Formula  System  Functional  Remark  Effective coordination number of W  Mean interatomic distance from W to its bonded neighbors [Å]  Effective coordination number of O  Mean interatomic distance from O to its bonded neighbors [Å]
Hf0.5Zr0.5O2 in the tetragonal P42/nmc phase with 6.25% barium and 6.25% tungsten substitution on the cation sublattice  zero stress, one Hf14Zr14Ba2W2O64 special quasirandom structure (SQS)  r²SCAN+rVV10  the tetragonal cell is distorted, and is tetragonal only on average  4.7  1.863  3.0  2.116